Computed values

[PET-OMat-S (machine-learned potential)] orthorhombic AgCNS, Ti_Ag, on 1 of 8 sublattice sites: substitutional energy = -0.88 eV
[PET-MAD-S 1.6 (machine-learned potential)] Rh2Pt7 (space group P-31m): formation enthalpy = -0.03 eV atom⁻¹
[vdW-DF2] MgCdZn₂Te₄ (space group #156): effective mass of electrons = 0.08 m0
[PET-OMat-S (machine-learned potential)] LaPdGa (space group #189): V/N = 22.2 Å^3/atom